Simulation summary

PBEsol run on LuCuPbSe3 [Cmcm] finished: theoretical widest band gap in the vicinity of the Fermi level = 0.948 eV, theoretical HOMO-LUMO gap = 0.948 eV
HSE06 run on Pb5SnSe3Te3 [Cm], neutral Se vacancy (site 1 of 3), 36-atom simulation cell finished: theoretical widest band gap in the vicinity of the Fermi level = 0.487 eV, theoretical HOMO-LUMO gap = 0.487 eV